Simulation summary

Ag3Ba4Hf2LiS10 in P1 by GGA-PBEsol => hole effective mass mh* harmonically averaged over directions 0.704 m0
AlAsIn3Sb3 in Cm by OFR2 (remark: doubtful: the gap is so narrow that the bands may be inverted) => hole effective mass mh* harmonically averaged over directions 0.065 m0